Relaxed structures from a DFT study of the aqueous cleavage of the B-O bond of B(OH)2-OSi(OH)3 (a cluster model of borosilicate glass) by HF; 6 further explicit waters

They can include metastable forms and fragments. Learned potentials proposed many of the starting structures.

The reactants' complex (1 B, 1 F, 18 H, 12 O and 1 Si atoms, singlet), relaxed in B3LYP-D4 in a continuum of water:
33
pbc="F F F"
O 0.312 -1.036 3.311
Si -0.082 -0.097 2.027
O -1.487 0.662 2.292
O 1.066 1.015 1.687
O -0.212 -1.15 0.782
B 0.253 -2.418 0.49
O 0.888 -3.195 1.429
O 0.085 -2.942 -0.754
F 2.84 -0.681 -1.59
O 0.375 2.474 -0.542
O 3.37 -0.056 0.966
O -2.238 2.18 0.187
O -1.124 -1.147 -2.396
O 0.967 0.547 -2.362
O -3.221 -0.011 -1.153
H 0.601 -0.636 4.145
H -1.832 1.267 1.583
H 1.968 0.645 1.443
H 0.928 -2.762 2.3
H -0.374 -2.321 -1.373
H 1.986 -0.129 -1.929
H 0.723 2.081 0.295
H 0.812 3.335 -0.639
H 3.217 -0.341 0.034
H 3.532 -0.875 1.46
H -2.748 2.995 0.312
H -1.352 2.452 -0.161
H -1.404 -1.438 -3.277
H -1.927 -0.733 -1.973
H 0.75 1.276 -1.723
H 0.169 -0.049 -2.392
H -2.92 0.822 -0.715
H -3.922 0.262 -1.764

The products' complex (1 B, 1 F, 18 H, 12 O and 1 Si atoms, singlet), relaxed in B3LYP-D4 in a continuum of water:
33
pbc="F F F"
O -0.997 1.188 -1.502
Si 0.288 2.081 -1.001
O -0.226 3.285 -0.044
O 0.923 2.715 -2.379
O 1.376 1.183 -0.179
B -0.159 -0.79 2.306
O -1.118 0.167 2.303
O -0.064 -1.883 1.518
F 0.824 -0.631 3.232
O -1.833 -2.239 -0.389
O 2.318 -2.93 0.561
O -0.291 -1.23 -2.462
O -2.834 0.263 0.272
O 2.206 -1.086 -1.402
O -0.475 2.845 2.583
H -0.793 0.322 -1.947
H -0.307 3.132 0.938
H 1.738 3.235 -2.307
H -1.799 0.139 1.575
H -0.767 -2.01 0.807
H 1.728 0.363 -0.611
H -1.328 -1.982 -1.194
H -2.413 -1.467 -0.217
H 3.034 -2.791 1.2
H 1.504 -2.609 1.013
H 0.663 -1.271 -2.196
H -0.325 -1.455 -3.404
H -3.656 0.768 0.355
H -2.277 0.727 -0.402
H 2.353 -1.793 -0.717
H 3.009 -1.056 -1.944
H -0.68 1.883 2.599
H 0.377 2.929 3.037

An intermediate (1 B, 1 F, 18 H, 12 O and 1 Si atoms, singlet), relaxed in B3LYP-D4 in a continuum of water:
33
pbc="F F F"
O -1.83 -0.2 -0.909
Si -0.422 -0.593 -1.679
O -0.168 0.518 -2.84
O -0.565 -2.027 -2.457
O 0.803 -0.611 -0.631
B 1.294 -0.958 0.656
O 0.28 -0.608 1.773
O 2.518 -0.253 0.915
F 1.456 -2.383 0.795
O -0.698 -3.774 -0.284
O 0.46 2.895 -1.683
O -1.876 2.495 -0.152
O -1.973 -1.904 1.255
O 2.147 2.39 0.416
O -0.145 1.904 1.901
H -2.063 -0.74 -0.119
H 0.088 1.419 -2.519
H -0.644 -2.8 -1.853
H -0.59 -1.1 1.695
H 2.878 -0.441 1.794
H -1.149 2.811 -0.732
H 0.169 -3.561 0.114
H -0.758 -4.742 -0.299
H 1.148 2.759 -0.985
H 0.753 3.654 -2.208
H -1.998 1.561 -0.435
H 0.684 2.245 1.494
H -2.664 -2.116 1.9
H -1.702 -2.749 0.823
H 2.93 2.924 0.616
H 2.406 1.444 0.569
H -0.844 2.135 1.236
H 0.074 0.407 1.834

An intermediate (1 B, 1 F, 18 H, 12 O and 1 Si atoms, singlet), relaxed in B3LYP-D4 in a continuum of water:
33
pbc="F F F"
O -1.855 -0.163 -0.817
Si -0.466 -0.531 -1.642
O -0.26 0.612 -2.78
O -0.662 -1.942 -2.459
O 0.794 -0.6 -0.645
B 1.255 -0.937 0.678
O 0.31 -0.58 1.758
O 2.527 -0.261 0.893
F 1.457 -2.39 0.756
O -0.628 -3.764 -0.352
O 0.802 2.92 -1.892
O -2.05 2.32 0.245
O -2.058 -1.991 1.191
O 2.105 2.343 0.473
O -0.071 1.879 1.834
H -2.086 -0.771 -0.072
H 0.138 1.475 -2.485
H -0.687 -2.735 -1.877
H -0.532 -1.08 1.698
H 2.861 -0.41 1.789
H -1.81 2.971 -0.433
H 0.216 -3.483 0.061
H -0.607 -4.733 -0.382
H 1.33 2.736 -1.079
H 1.43 3.304 -2.522
H -2.053 1.444 -0.221
H 0.758 2.212 1.363
H -2.826 -2.249 1.721
H -1.732 -2.806 0.742
H 2.821 2.902 0.81
H 2.396 1.394 0.597
H -0.862 2.101 1.22
H 0.044 0.813 1.826

An intermediate (1 B, 1 F, 18 H, 12 O and 1 Si atoms, singlet), relaxed in B3LYP-D4 in a continuum of water:
33
pbc="F F F"
O -0.313 -0.194 3.336
Si -0.725 0.411 1.894
O -0.458 2.031 1.846
O -2.279 0.137 1.546
O 0.18 -0.324 0.694
B 1.753 -0.212 0.46
O 1.974 0.371 -0.823
O 2.326 -1.514 0.621
F 2.172 0.612 1.535
O -0.925 -1.855 -0.895
O 1.273 -2.334 3.053
O 0.612 -0.808 -2.849
O -2.97 -0.031 -1.028
O -1.256 1.317 -2.592
O 0.368 2.693 -0.806
H 0.276 -1.003 3.326
H 0.304 2.375 2.339
H -2.596 0.143 0.601
H 1.531 1.245 -0.886
H 2.186 -2.084 -0.148
H -0.309 -1.016 0.013
H -0.416 -1.655 -1.722
H -1.8 -1.421 -1.028
H 1.992 -2.4 3.7
H 1.718 -2.146 2.191
H 1.147 -1.193 -3.559
H 1.243 -0.428 -2.184
H -2.421 0.539 -1.638
H -3.885 0.015 -1.342
H -0.724 1.876 -1.981
H -0.643 0.593 -2.841
H 0.033 2.645 0.114
H 0.631 3.615 -0.946
